When SnO on MoSi2N4 is calculated with HSE06 with r2SCAN's spin-orbit shift, the computed energy gap of the bottom layer is 2.40 eV and the computed energy gap of the top layer is 3.96 eV.